HSE06 gives W₃Rh₅ (Amm2) (external pressure of 3 GPa) a mean density of states in a window of roughly ±0.2 eV centred on EF of 0.577 states/eV per atom.
HSE06 gives ScAl2Si2 (P-3m1) (remark: doubtful: it includes the strain energy of another functional's geometry) a formation energy from the elements of -0.33 eV/atom.
PET-OMat-S (machine-learned potential) gives La4NiAl3 (Pmm2) (remark: without LO-TO splitting) an ω_max(Γ) of 322 cm-1.
PBEsol gives Mg₄ZnCdO₆ (C2/m) a computed VBM–CBM gap of 2.19 eV.